Q: What does DFT (PBEsol) give for C6HfNbSi4 (Cm, monoclinic)?
A: The density of states N(E) averaged over approximately E_F ± 0.4 eV is 0.297 states/eV per atom.